Calculated properties

* LuVB4 (Pbam, orthorhombic): PBE average volume per atom 9.7 Å^3/atom